DFT results

crystal & functional & remark & O vacancy filling energy standard deviation across sites (½N$_2$ as the source, initial charge +2, final charge -1, Fermi energy at the CBM) [eV] \\
\hline
N_O defect in a-In-Ga-Zn-O with a cation ratio of In:Ga:Zn = 4:2:3 & DD-PBE0 & a learned potential made the glass; not checked against measurements, and a related check on crystals missed; the sites that gave a value needn't be typical & 0.81 \\